## wurtzite ZnO (P63mc), Cl substituting for O, 1 in 18
PBE results
lattice constant a: 3.315 Å
lattice constant c: 5.377 Å
mean distance from the doped site to its 4 nearest neighbours: 2.428 Å
change in volume per atom: 3.804 %

## KNi₂Se₂ (I4/mmm, No. 139)
PBEsol results
remark: doubtful: the average over energy may be far from the value at the Fermi level itself, and can even change the other way
density of states within about 0.4 eV of the Fermi level: 1.087 states/eV per atom

## germanium dioxide, film with its surfaces parallel to the (001) planes, thickness of about 9 Å, with substitution of the outermost O by S
PBE results
ionization potential: 6.9 eV

## rock-salt SnSe (Fm-3m), (110) surface, 18.9 Å film
WC results
remark: doubtful
work function: 4.2 eV
measured: SnSe (Pnma): work function 3.9 eV

## Ga₂PSb (Pmc2₁, No. 26)
MACE-MPA-0+D3(BJ) (machine-learned potential) results
volume: 24 Å³ per atom

## palladium(II) selenide (P4₂/m, No. 84)
PBE results
lattice constant a: 6.839 Å
lattice constant c: 7.009 Å
measured: a = 6.73, c = 6.91 Å (B34)

## EuGaAl₂As (P3m1, No. 156)
PBEsol results
remark: doubtful
density of states within about 0.2 eV of the Fermi level: 0.612 states/eV per atom
spin polarisation near the Fermi level: 59.24 %

## InGaSe₂ (P3m1, No. 156), 2D sheet, 2L
PBEsol+D3 results
computed smallest direct gap: 1.039 eV

## Sb₄SSe₃Te₂ (Cm, No. 8)
r2SCAN+D3(BJ) results
lattice constant a: 19.73 Å
lattice constant b: 4.088 Å
lattice constant c: 7.080 Å
density: 5.926 g/cm³
mean distance to the nearest neighbour: 2.841 Å
β of the conventional cell: 97.00 °

## InGaSSe (R3m, No. 160)
PBE+D3(BJ) results
volume: 25 Å³ per atom

## normal spinel zinc orthostannate, neutral zinc on the tin site, 28-atom simulation cell
PBE results
mean outward shift of the defect site's first shell of neighbours: 0.016 Å
largest shift of a host atom: 0.050 Å

## ThCr2Si2-type SrCo2P2 (I4/mmm)
PBE results
net moment: 0.1 μB per atom

## BaAg2TiS4 (I222), (010) surface, 7.0 Å film
r²SCAN results
surface energy: 0.3 J/m²

## Mg3SeTe2 (P63mc), In substituting for Mg (next to 1 Se and 3 Te), 1 in 18
r²SCAN results
remark: doubtful
net spin moment of the cell: 0.333 μB
largest spin moment on one atom: 0.080 μB

## MgAl₇ (R3̄m, No. 166)
MEAM (force field) results
remark: without LO-TO splitting
top optical phonon: 322 cm⁻¹

## Ti2NbCN2 (Imm2)
MACE-MPA-0 (machine-learned potential) results
shear modulus (Hill average): 166.2 GPa
Young's modulus (Hill average): 414.8 GPa
Poisson's ratio (Hill average): 0.248
longitudinal speed of sound in a polycrystal: 8.883 km/s
transverse speed of sound in a polycrystal: 5.141 km/s
elastic Debye temperature: 786.8 K